Simulation summary

compound  space group  system  functional  remark  result
bare Ir(111)  -  N atom (in C6H18N3Ti; bonded to 2 C and Ti) of the adsorbed product of the step Ti(NMe2)4 → Ti(NMe2)3* + NMe2*, coverage 0.98 per nm²  r2SCAN on r2SCAN+rVV10 geometries  the product may have lower forms  initial-state Bader charge of N (no core hole) -1.26 e
hydroxylated (0001) surface of hexagonal La2O3 with 10.0 OH groups per nm²  -  N atom (in C6H18N3Zr; bonded to 2 C and Zr; accepting an H bond from O; one of 3 alike) of the adsorbed product of the step O-H* + Zr(NMe2)4 → O-Zr(NMe2)3* + HNMe2, adsorbed at an areal density of 0.83/nm²  r2SCAN on r2SCAN+rVV10 geometries  one of several forms of this termination; the surface is metastable, as it has a lower form; the product may have lower forms; a little less sure, as it converged slowly  Bader atomic charge q(N) in the core-hole final state, hole charge counted -1.22 e; extra electrons in the adsorbate's Bader volumes with the core hole relative to the ground state (overestimate of charge transfer) 0.17
wurtzite gallium nitride  -  F_N–In_Ga pair, in the q = +2 charge state  r²SCAN  -  mean Bader charge on 3 N atoms at 2.6 Å from the defect centre -1.58 e; mean Bader charge on 2 Ga atoms at 2.7 Å from the defect centre 1.62 e; Bader effective charge of an individual Ga atom at a distance of 2.8 Å from the defect center 1.61 e; Bader effective charge of an individual N atom at a distance of 3.0 Å from the defect center -1.61 e; mean Bader charge on 4 N atoms at 3.3 Å from the defect centre -1.60 e; mean Bader charge on 2 N atoms at 3.8 Å from the defect centre -1.60 e
clean (10-10) surface of AlN  -  surface N atom (bonded to 3 Al, and to Si of the adsorbate; 0.2 Å above the adsorbate-free surface's top heavy atom; one of 2 alike) beside reacted Si2Cl6 (split into Cl4Si2 (on Al and N) and 2 × Cl (on Al)), adsorbed at an areal density of 1.08/nm²  r2SCAN on r2SCAN+rVV10 geometries  other products may be lower  initial-state Bader charge of N (no core hole) -2.35 e; Bader atomic charge q(N) in the core-hole final state, hole charge counted -1.77 e
NbC  Fm-3m  N trapped at a vacancy of C, N next to 6 Nb  r²SCAN  -  QTAIM atomic charge q(N) -1.71 e; QTAIM atomic basin volume of N 11.6 Å³
SiO2(101) (α-cristobalite, single SiOH: 4.9 nm⁻²)  -  N atom (in C6H16HfN2O; bonded to 2 C and Hf; N-C 1.44 to 1.45 Å, N-Hf 2.16 Å) of the adsorbed product of the step O-Hf(NEtMe)3* + O → O-HfO(NEtMe)2* + NEtMe (earlier: Hf(NEtMe)4 binds at O-H and loses NEtMe as HNEtMe), adsorbed at an areal density of 0.61/nm²  r2SCAN on r2SCAN+rVV10 geometries  the product may have lower forms; less sure, as electrons probably drifted into a level that the hole pulls down  Bader atomic charge q(N) in the core-hole final state, hole charge counted -1.20 e; on-site spin magnetic moment μ_s of N (XPS final state, with core hole) 0.03 μ_B; extra electrons in the adsorbate's Bader volumes with the core hole relative to the ground state (overestimate of charge transfer) 0.15
hydroxylated (001) face of anatase-phase TiO2 bearing 4.7 terminal OH groups per square nanometer  -  N atom (bonded to 2 C and Si, and to Ti of the surface) of intact adsorbed trimethyl(pyrrolidino)silane, adsorbed at an areal density of 0.78/nm²  r2SCAN on r2SCAN+rVV10 geometries  the real surface's full reconstruction is left out; at best metastable, as a reacted form is lower  initial-state Bader charge of N (no core hole) -1.42 e; Bader atomic charge q(N) in the core-hole final state, hole charge counted -1.29 e; extra electrons in the adsorbate's Bader volumes with the core hole relative to the ground state (overestimate of charge transfer) 0.19
h-boron nitride  P6_3/mmc, No. 194  C_N–H_i pair, at the measured lattice, charge 0, atom: N with 3 B at 1.44 to 1.45 Å, 2.5 Å from the defect  r²SCAN  -  ground-state partial charge on nitrogen from Bader analysis -2.22 e; defect-induced change in the Bader charge on nitrogen 0.00 e
one additional N atom incorporated in an amorphous Al60Ti40 matrix  -  in one cell, at the most stable site, with nearby atoms Al 1.99, Ti 2.03, Ti 2.03, Al 2.05, Ti 2.21, Ti 2.26 Å away  r²SCAN  a learned potential made the glass  Bader charge Q_B of nitrogen -2.21 e; estimated nitrogen partial volume v_N 0.4 Å³; change in total magnetic moment of the supercell when N is added -1.58 μ_B; largest displacement magnitude among host atoms (on Ti) 0.23 Å
hydroxylated wurtzite ZnO(0001) surface with 5.6 OH per nm² in bridge sites  -  N atom (in C2H7GaNO; bonded to 2 C and Ga, and to Zn of the surface) of the adsorbed product of the step O-Ga(NMe2)2* + H2O → O-Ga(NMe2)(OH)* + HNMe2 (earlier: Ga(NMe2)3 monomer binds at O-H and loses NMe2 as HNMe2), adsorbed at an areal density of 0.92/nm²  r2SCAN on r2SCAN+rVV10 geometries  the slab has an unscreened polarization field; the product may have lower forms  initial-state Bader charge of N (no core hole) -1.25 e; Bader atomic charge q(N) in the core-hole final state, hole charge counted -1.19 e; extra electrons in the adsorbate's Bader volumes with the core hole relative to the ground state (overestimate of charge transfer) 0.29
one additional N atom incorporated in an amorphous W64B20N16 matrix  -  one amorphous cell, energetically most favourable site, W 2.07 Å, W 2.08 Å, W 2.13 Å, W 2.25 Å, W 2.32 Å nearby  r²SCAN  a most stable site has a host atom moved to another place, and a lower one may have been missed; a learned potential made the glass  Bader charge Q_B of nitrogen -1.45 e; estimated nitrogen partial volume v_N 4.0 Å³; largest displacement magnitude among host atoms (on B) 3.88 Å
TiN(001)/amorphous ZrO2/TiN(001) with an excess of 5.2 O atoms nm⁻²  -  added N atom (bonded to 1 Ti at 1.78 Å and 2 Zr at 2.09 to 2.15 Å; 2.0 Å into the amorphous ZrO2 from the electrode's outer plane) at N on O's site (2.0 Å into the amorphous ZrO2 from the electrode's outer plane) in a stack  r²SCAN  one small model of the interface  ground-state atoms-in-molecules (AIM) charge on N -1.46 e; increase in electron population on the core-hole atom from states within about 1 eV of the Fermi energy 0.00
Si(100)-(2×1) with every dimer capped by one OH and one H, the OH groups aligned on one side of the row  -  N atom (in a molecule with no bond to the surface; bonded to 2 H and C; accepting an H bond from O, donating an H bond to O) of intact adsorbed BuNH2, adsorbed at an areal density of 0.85/nm²  r2SCAN on r2SCAN+rVV10 geometries  the surface is metastable, as it has a lower form  initial-state Bader charge of N (no core hole) -1.22 e; Bader atomic charge q(N) in the core-hole final state, hole charge counted -1.30 e; extra electrons in the adsorbate's Bader volumes with the core hole relative to the ground state (overestimate of charge transfer) 0.16
uncovered (111) face of In2O3 in its bixbyite form  -  N atom (bonded to 2 C and Hf, and to In of the surface; one of 2 alike) of intact adsorbed HfCp(NMe2)3, adsorbed at an areal density of 0.56/nm²  r2SCAN on r2SCAN+rVV10 geometries  at best metastable, as a reacted form is lower  initial-state Bader charge of N (no core hole) -1.26 e; Bader atomic charge q(N) in the core-hole final state, hole charge counted -1.20 e; extra electrons in the adsorbate's Bader volumes with the core hole relative to the ground state (overestimate of charge transfer) 0.23; initial-state N 1s CLS range over like atoms (max − min) 0.08 eV
clean W(110)  -  N atom (bonded to 2 C and Hf; one of 2 alike) of intact adsorbed HfCp(NMe2)3, adsorbed at an areal density of 0.88/nm²  r2SCAN on r2SCAN+rVV10 geometries  partly dissociated, with a bond stretched by over 18%  initial-state Bader charge of N (no core hole) -1.28 e; Bader atomic charge q(N) in the core-hole final state, hole charge counted -1.19 e; extra electrons in the adsorbate's Bader volumes with the core hole relative to the ground state (overestimate of charge transfer) 0.70; initial-state N 1s CLS range over like atoms (max − min) 0.06 eV
trigonal W2C (ditungsten carbide)  P-31m, No. 162  diffusion of interstitial nitrogen, N on the C site with that atom kicked out in the ground state, at the highest saddle point for 3D diffusion, where N has 6 W and 1 C neighbors and host C is off-lattice  r²SCAN  -  QTAIM atomic charge q(N) -1.60 e; QTAIM atomic basin volume of N 8.7 Å³
clean (100) surface of TiN  -  N atom (bonded to 2 C and Hf, and to Ti of the surface; one of 3 alike) of intact adsorbed Hf(NEtMe)4, adsorbed at an areal density of 0.56/nm²  r2SCAN on r2SCAN+rVV10 geometries  -  initial-state Bader charge of N (no core hole) -1.28 e; initial-state N 1s CLS range over like atoms (max − min) 0.25 eV
am-Al2O3 with a surface OH concentration of 7.2 per nm²  -  N atom (in C12H31MoN4; bonded to C and Mo; one of 2 alike) of reacted Mo(NtBu)2(NMe2)2 (turned into C12H31MoN4 (with H from the slab, on O)), adsorbed at an areal density of 0.45/nm²  r2SCAN on r2SCAN+rVV10 geometries  one small patch, and a learned potential made the glass; the surface is metastable, as it has a lower form; other products may be lower  initial-state Bader charge of N (no core hole) -1.10 e; Bader atomic charge q(N) in the core-hole final state, hole charge counted -1.05 e; extra electrons in the adsorbate's Bader volumes with the core hole relative to the ground state (overestimate of charge transfer) 0.11; initial-state N 1s CLS range over like atoms (max − min) 0.11 eV
cubic CoSi (cobalt monosilicide)  P2_13, No. 198  diffusion of interstitial nitrogen, highest saddle point along the three-dimensional migration path, N adjacent to 3 Si and 3 Co  r²SCAN  -  QTAIM atomic charge q(N) -1.94 e; QTAIM atomic basin volume of N 9.1 Å³
clean (10-10) surface of β-Si3N4  -  surface N atom (bonded to 3 Si, and to Zr of the adsorbate; 0.3 Å below the adsorbate-free surface's top heavy atom) beside reacted ZrCl4 (split into Cl2Zr (on N and Si) and 2 × Cl (on Si)), adsorbed at an areal density of 0.76/nm²  r2SCAN on r2SCAN+rVV10 geometries  other products may be lower  initial-state Bader charge of N (no core hole) -2.29 e; Bader atomic charge q(N) in the core-hole final state, hole charge counted -1.73 e
Ta  Im-3m  N migration by the interstitial mechanism, at the highest saddle for diffusion in three dimensions, N next to 4 Ta  r²SCAN  -  QTAIM atomic charge q(N) -1.64 e; QTAIM atomic basin volume of N 10.1 Å³
VSi2  P6222  N migration by the interstitial mechanism, at the highest saddle for diffusion within the (001) plane, N next to 3 Si and 2 V  r²SCAN  -  QTAIM atomic charge q(N) -1.95 e; QTAIM atomic basin volume of N 10.1 Å³
hydroxylated monoclinic ZrO2 (-111) facet with 4.5 μ-OH groups per nm²  -  N atom (bonded to 3 F, and to Zr of the surface) of intact adsorbed NF3, adsorbed at an areal density of 0.75/nm²  r2SCAN on r2SCAN+rVV10 geometries  at best metastable, as a reacted form is lower; less sure, as electrons probably drifted into a level that the hole pulls down  Bader atomic charge q(N) in the core-hole final state, hole charge counted 0.48 e; extra electrons in the adsorbate's Bader volumes with the core hole relative to the ground state (overestimate of charge transfer) 0.50
am-InGaZnO4 with a surface OH concentration of 6.9 per nm²  -  N atom (in C12H29N3Ta; bonded to C and Ta) of the adsorbed product of the step O-H* + Ta(NtBu)(NEt2)3 → O-Ta(NtBu)(NEt2)2* + HNEt2, adsorbed at an areal density of 0.86/nm²  r2SCAN on r2SCAN+rVV10 geometries  one small patch, and a learned potential made the glass; the surface is metastable, as it has a lower form; the product may have lower forms  initial-state Bader charge of N (no core hole) -1.24 e; Bader atomic charge q(N) in the core-hole final state, hole charge counted -1.12 e; extra electrons in the adsorbate's Bader volumes with the core hole relative to the ground state (overestimate of charge transfer) 0.24
bare Cu2O(111)  -  N atom (bonded to O of the surface) of reacted NF3 (split into NO (with O from the slab, with no bond to the surface) and 3 × F (on Cu)), coverage 0.81 per nm²  r2SCAN on r2SCAN+rVV10 geometries  another termination may be more stable; the surface is metastable, as it has a lower form; includes a rearrangement of the slab; other products may be lower  initial-state Bader charge of N (no core hole) 1.12 e
alpha-quartz germanium dioxide  P3_121, No. 152  N_O–P_Ge pair, charge 0, atom: N with 1 P at 1.54 Å and 1 Ge at 1.76 Å, part of the defect  r²SCAN  -  ground-state partial charge on nitrogen from Bader analysis -1.88 e